Simulation summary

Within HSE06, a (110) film of Ti4FeNi (about 8 Å thick) is found to have an average DOS within approximately ±0.2 eV of the Fermi level of 0.674 states/eV per atom. Within LDA, the (100) surface of Au8InSn2 intermetallic (C2/m) (22.1-Å-thick slab) is found to have an average DOS within approximately ±0.2 eV of the Fermi level of 0.348 states/eV per atom.